DFT results

We ran optB88-vdW on monoclinic Zr4Pd3PtGe4 (space group Pm, #6) (remark: doubtful: it includes the strain energy of another functional's geometry) and found that its ZrPtGe–ZrPdGe mixing energy (Pnma endmembers as reference) is -2.908 meV atom⁻¹.

We ran optB88-vdW on Zr2PdPtGe2 (space group Pmc21) (remark: doubtful: it includes the strain energy of another functional's geometry) and found that its ZrPtGe–ZrPdGe mixing energy (Pnma endmembers as reference) is -4.929 meV atom⁻¹.